Simulation summary

Task: estimate the r2SCAN result for monoclinic Ca2Ge3O8 in C2/m.
Answer: electron effective mass 0.39 m_e

Task: estimate the SOGGA result for tetragonal AsBrSr2 in I4_1/amd.
Answer: electron effective mass 0.35 m_e

Task: estimate the PBEsol result for orthorhombic BrCa3ClIP in Pmmm.
Answer: electron effective mass 0.33 m_e

Task: estimate the LAK result for CdMn2Br6 in P-31m (remark: doubtful).
Answer: electron effective mass 1.85 m_e

Q: What does N12 give for Sc5AgSe8 in F-43m?
A: The electron effective mass is 0.62 m_e.

Task: estimate the r2SCAN result for a sheet of PdP2S6 in C2 (1 layer).
Answer: electron effective mass 0.94 m_e

Task: estimate the PBEsol result for monoclinic Li3PSe2Te2 in Pc.
Answer: electron effective mass 0.60 m_e

Q: What does rVV10 give for trigonal S8Si3Zr in P-3m1 (remark: doubtful: the gap is so narrow that the bands may be inverted)?
A: The electron effective mass is 0.37 m_e.

Task: estimate the r2SCAN+D3(BJ) result for monoclinic ordered Cd0.75Zn0.25S0.75Se0.25 in Cm.
Answer: electron effective mass 0.15 m_e

Task: estimate the PBEsol result for monoclinic N2SSeSr5 in Cm.
Answer: electron effective mass 0.25 m_e

Q: What does HSE06 give for triclinic ordered Li2SiSe1.5S1.5 in P1 (remark: doubtful)?
A: The electron effective mass is 0.51 m_e.

Task: estimate the PBEsol result for Zn6TeS5 in P31m.
Answer: electron effective mass 0.16 m_e

Q: What does MGGAC give for orthorhombic B3N2P in Cmcm?
A: The electron effective mass is 0.68 m_e.

Q: What does LDA give for Ag2Ga2SSe3 in C2?
A: The electron effective mass is 0.06 m_e.

Task: estimate the PBEsol result for Mg2SbAsTe4Br2 in Cm (remark: doubtful).
Answer: electron effective mass 0.23 m_e

Task: estimate the r2SCAN+D3(BJ)-ATM result for monoclinic LaNa2S2SbTe2 in P2/m (remark: doubtful).
Answer: electron effective mass 0.24 m_e

Task: estimate the HISS result for monoclinic Cd3K2P4Sn in Cm.
Answer: electron effective mass 0.13 m_e

Q: What does PBEsol give for MgAlInTe4 in Ama2?
A: The electron effective mass is 0.16 m_e.

Task: estimate the HSE06 result for TiCr2MnO8 in Cm (remark: doubtful).
Answer: electron effective mass 2.58 m_e

Q: What does r2SCAN give for monoclinic CaI4Li2 in C2/m?
A: The electron effective mass is 0.82 m_e.

Task: estimate the r2SCAN result for a two-dimensional structure of orthorhombic AlGaS3 in Cmc2_1 (number of layers: 1).
Answer: electron effective mass 0.34 m_e

Q: What does PBEsol give for orthorhombic As4BGa7In4P8 in Fmm2?
A: The electron effective mass is 0.10 m_e.

Q: What does rVV10 give for a sheet of PbCdI4 in C2/m (1 layer) (remark: doubtful)?
A: The electron effective mass is 0.72 m_e.

Task: estimate the PBEsol result for triclinic Br5ClLiRbSn in P1.
Answer: electron effective mass 0.72 m_e